First-principles data

clean α-Al2O3(0001) surface, Cl atom (bonded to Al, and to Al of the surface) of intact adsorbed AlMe2Cl, at a coverage of 0.73/nm² by r²SCAN+rVV10 => bond length Cl-Al 2.46 Å, bond length Cl-Al (to the surface) 2.26 Å, height above the adsorbate-free surface's top heavy atom 2.5 Å